La12O24Sn2SrTc in P-1, triclinic | r2SCAN meta-GGA | bulk modulus 114 GPa